Calculated properties

AgI in R3m | r²SCAN | crystal density 6.45 g cm⁻³ | E_hull (compound itself excluded from the hull) 46 meV atom⁻¹ | cohesive energy (E_coh) 2.33 eV atom⁻¹ [lab value: AgI (phase not stated): density = 5.69 g/cm³ (298 K), cohesive energy = 2.3 eV per atom]
As1 C2 Th3 in No. 164 | r²SCAN | crystal density 10.06 g cm⁻³ | E_hull (compound itself excluded from the hull) -6 meV atom⁻¹ | cohesive energy (E_coh) 6.81 eV atom⁻¹ | DOS at the Fermi level 0.27 per eV per atom
Ir1 Si1 Th1 in No. 109 | r²SCAN | crystal density 11.93 g cm⁻³ | E_hull (compound itself excluded from the hull) 11 meV atom⁻¹ | cohesive energy (E_coh) 7.00 eV atom⁻¹ | DOS at the Fermi level 0.76 per eV per atom
RbMnSb in P4/nmm | r²SCAN | crystal density 4.55 g cm⁻³ | E_hull (compound itself excluded from the hull) -147 meV atom⁻¹ | cohesive energy (E_coh) 2.71 eV atom⁻¹